crystal, space group, theory, remark, result, lab value
Hg2BiI, R3m, PBE, -, mean atomic volume 42.7 Å³ per atom, -
B2 nickel monoaluminide, Pm-3m, PBE, without LO-TO splitting, maximum zone-center phonon frequency (no LO-TO splitting) 290 1/cm, -
rhombohedral CSn3O8, R3m, r²SCAN+D3(BJ)-ATM, doubtful: it includes the strain energy of another functional's geometry, formation energy -1.03 eV/atom, -
tetragonal sodium, I4/mmm, PBEsol, -, compression modulus 8 GPa, Na (Im-3m): bulk modulus = 6.5 GPa